The (001) surface of Sr2Cu2CoO2Se2 [I4/mmm] (ending in half a plane of Cu over Se, from the bulk band edges) was studied in r2SCAN, where its ionization energy equals 5.05 eV.
The (001) surface of K3Ta2S11 [C2/c] (ending in S (out of KS2) over KS (out of KS2) and K, from the bulk band edges) was studied in r²SCAN+rVV10, where its ionization energy equals 4.87 eV.
Within HSE06, the (100) surface of orthorhombic lead fluoroberyllate [Pnma] (outermost layer Pb, subsurface F, from the bulk band edges) is found to have an ionization energy of 7.06 eV.
The (01-12) surface of rhombohedral Ca2Zr7O16 [R-3] (outermost layer O, subsurface O and Zr, from the bulk band edges) was studied in r2SCAN, where its ionization energy equals 6.25 eV.
Within HSE06, the (101) surface of tetragonal CaSiP2 [I-42d] (outermost layer half a plane of P, subsurface Ca, from the bulk band edges) is found to have an ionization energy of 4.47 eV.
The (110) surface of monoclinic AgAlTeSe [Cc] (outermost layer Te, subsurface Al, from the bulk band edges) was studied in r²SCAN+rVV10, where its ionization energy equals 5.69 eV.
Within HSE06, the (010) surface of orthorhombic Ca5Ga6O14 [Cmc2_1] (outermost layer 2 O (out of CaO2), subsurface O, half a plane of Ga, Ca (out of CaO2) and 2 O, from the bulk band edges) is found to have an ionization energy of 7.31 eV.
Within r2SCAN, the (001) surface of double perovskite Sr2YSbO6 (outermost layer 2 O, subsurface YSb, from the bulk band edges) is found to have an ionization energy of 5.83 eV.
The (110) surface of tetragonal CuAlGeSe4 [I-4] (outermost layer half a plane of AlSe2, subsurface Se, from the bulk band edges) was studied in r2SCAN, where its ionization energy equals 5.90 eV.
Within r2SCAN, the (110) surface of cubic Zn4P6ON12 [I-43m] (outermost layer half a plane of P, subsurface 2 N, Zn and P2N3, from the bulk band edges) is found to have an ionization energy of 7.21 eV.
The (001) surface of Rh2O3(III)-type indium(III) oxide (outermost layer O, subsurface In and O, from the bulk band edges) was studied in HSE06, where its ionization energy equals 7.12 eV. In experiments on In2O3 (Ia-3), the ionisation energy is 8.15 eV.
The (100) surface of Nb9O21(PO4) [I-4] (ending in half a plane of O over NbO2, from the bulk band edges) was studied in HSE06, where its ionization energy equals 8.43 eV.
The (01-11) surface of Er2O2Se [P-3m1] (ending in O over Er, from the bulk band edges) was studied in HSE06 (remark: 4f levels left out), where its ionization energy equals 5.44 eV.
Within r2SCAN, the (001) surface of monoclinic CsLiBaP2O7 [P2_1/c] (outermost layer Cs, subsurface O, from the bulk band edges) is found to have an ionization energy of 5.52 eV.
Within HSE06, the (01-11) surface of trigonal GeSi7O16 [P3_121] (outermost layer 4 O, subsurface Ge2Si10O16, from the bulk band edges) is found to have an ionization energy of 10.30 eV.
The (001) surface of orthorhombic MgZr2O5 [Cmcm] (outermost layer half a plane of MgO, subsurface O, from the bulk band edges) was studied in HSE06, where its ionization energy equals 7.12 eV.
The (001) surface of monoclinic AgPtTeO6 [C2/c] (outermost layer half a plane of Ag, subsurface 3 O, from the bulk band edges) was studied in HSE06, where its ionization energy equals 7.04 eV.
The (100) surface of AgInW2O8 [P2/c] (ending in half a plane of Ag over O, from the bulk band edges) was studied in HSE06, where its ionization energy equals 5.55 eV.
The (110) surface of triclinic C10H12FeN6O2PdS4 [P-1] (outermost layer H, subsurface half a plane of H, C, H, HO, S and C, from the bulk band edges) was studied in r²SCAN+rVV10, where its ionization energy equals 4.40 eV.
The (210) surface of MgCuP [Pnma] (ending in P over Mg, from the bulk band edges) was studied in r2SCAN, where its ionization energy equals 4.02 eV.
Within HSE06, the (100) surface of tetragonal BaSr2GaO4F [I4/mcm] (outermost layer Sr, subsurface 2 O, from the bulk band edges) is found to have an ionization energy of 2.49 eV.
Within HSE06, the (30-1) surface of monoclinic HgZnS2 [Cm] (outermost layer S, subsurface Hg2Zn2S3, from the bulk band edges) is found to have an ionization energy of 6.33 eV.
Within r2SCAN, the (001) surface of K2NaCo(CN)6 [P21/c] (ending in N over K and C, from the bulk band edges) is found to have an ionization energy of 7.06 eV.
Within HSE06, the (21-30) surface of h-yttrium indium oxide (outermost layer half a plane of O, subsurface 0.5 In (out of YInO), half a plane of O, YIn0.5O2 (out of YInO3) and YInO3, from the bulk band edges) is found to have an ionization energy of 6.50 eV.